Simulation summary

[DFT (r2SCAN)] SnSi₃C₂Ge₂ (Fmm2), V_C× center, supercell of 32 atoms (remark: doubtful: the cells may differ in a second way, such as a distortion that only some of them made, so their differences needn't come from the stated change): average DOS within approximately ±0.4 eV of the Fermi level = 0.201 states/eV per atom